First-principles data

## copper(I) telluride (Cmcm), two-dimensional (2D) nanosheet, number of layers: 1
r2SCAN+rVV10 results
E_f: 0.10 eV/atom

## Ta2MoCN2 (Pm)
PET-OMAD-S (machine-learned potential) results
volume per atom: 11.2 Å³/atom

## CrRuIr6 (P4/mmm)
r2SCAN results
electronic DOS in a window of about ±0.4 eV centered on the Fermi energy: 0.867 states/eV per atom
spin polarisation near the Fermi level: 8.01 %
largest local spin magnetic moment μ_spin: 2.546 Bohr magnetons

## InAl2N3 (indium aluminum nitride) (Imm2), neutral point defect V_N (next to 2 Al), 54-atom supercell, elemental reference states
LDA results
remark: doubtful: it includes the strain energy of another functional's geometry
formation enthalpy: 3.69 eV